Calculated properties

Within r²SCAN, an O atom (bonded to 1 In, 1 Ga and 2 Zn; 3.72 Å from the defect) at an O vacancy (charge 0; the missing O was bonded to 1 In, 1 Ga and 1 Zn; nearest metals In at 1.7 Å, Zn at 2.0 Å, Ga at 2.1 Å, Zn at 2.8 Å and Ga at 3.1 Å) in amorphous InGaZnO4 (cooled at 3 K/ps) (remark: not checked against measurements; a learned potential made the glass; it may ionize in a larger cell; with the core hole its sign may differ) is found to have an O 1s XPS binding energy shift (initial-state approximation) referenced to the mean of all O sites in the defect-free film of 0.22 eV and a ΔE_B(O 1s, initial state) with respect to the same site in the defect-free cell of -0.11 eV.